Calculated properties

[r²SCAN+U] double perovskite yttrium nickel manganite: mean on site force constant (Y) = 218 N/m, mean on site force constant (Ni) = 220 N/m, mean on site force constant (Mn) = 468 N/m, mean on site force constant (O) = 196 N/m
[r²SCAN+rVV10] cadmium indium selenide (CdIn₂Se₄) (I4̄2m, no. 121): mean on site force constant (Cd) = 89 N/m, mean on site force constant (In) = 140 N/m, mean on site force constant (Se) = 115 N/m
[DFT-r2SCAN] columbite-type stannic oxide: mean on site force constant (Sn) = 412 N/m, mean on site force constant (O) = 239 N/m
[DFT-r2SCAN] post-perovskite calcium tin oxide: mean on site force constant (Ca) = 135 N/m, mean on site force constant (Sn) = 413 N/m, mean on site force constant (O) = 190 N/m
[r²SCAN+rVV10] Cs6OCl4 (R-3c): mean on site force constant (Cs) = 33 N/m, mean on site force constant (O) = 49 N/m, mean on site force constant (Cl) = 26 N/m
[DFT-r2SCAN] Ag₂MgSiS₄ (I4̄, no. 82): mean on site force constant (Ag) = 43 N/m, mean on site force constant (Mg) = 110 N/m, mean on site force constant (Si) = 292 N/m, mean on site force constant (S) = 154 N/m
[DFT-r2SCAN] MgSn(PO₄)₂ (C2/m, no. 12): mean on site force constant (Mg) = 148 N/m, mean on site force constant (Sn) = 431 N/m, mean on site force constant (P) = 1026 N/m, mean on site force constant (O) = 362 N/m
[DFT-r2SCAN] Sc2CrIr5B2 (P4/mbm): mean on site force constant (Sc) = 154 N/m, mean on site force constant (Cr) = 189 N/m, mean on site force constant (Ir) = 244 N/m, mean on site force constant (B) = 171 N/m